rev-vdW-DF2 gives CCHCHCHC on the (0001) surface of ruthenium precovered with 9.8 oxygen atoms per nm² (1.02 nm² cell) a Bader net charge Q_ads of -0.54 e, a ΔWF on adsorption of -1.01 eV and a highest unscaled harmonic adsorbate frequency ω_max of 3088 cm^-1.